DFT results

Calculations on Ag₂GeTeO₆ (R3) with r²SCAN yield a magnetic moment of 0.00 μB/atom. With r²SCAN+D4, we obtain for NO₃Cl (chlorine nitrate) (P2₁2₁2₁) a magnetic moment of 0.00 μB/atom.